compound, space group, case, functional, remark, distance between Mn and its nearest neighbor S in the +2 charge state [angstrom], distance between Mn and its nearest neighbor S in the 0 charge state [angstrom], distance between Mn and its nearest neighbor S in the -1 charge state [angstrom]
2H-molybdenum disulphide, "P63/mmc, #194", manganese at an interstitial site, DFT-HSE06, this charge state isn't settled, 2.47, 2.46, 2.43